DFT results

According to DFT-r2SCAN, trigonal Rb2TcF6 (P-3m1) (remark: doubtful: the average over energy may be far from the value at the Fermi level itself, and can even change the other way) has a density of states N(E) averaged over approximately E_F ± 0.4 eV of 0.929 states/eV per atom.

At the DFT-r2SCAN level, orthorhombic YPt4Ge (Pmma) shows a density of states N(E) averaged over approximately E_F ± 0.4 eV of 0.334 states/eV per atom.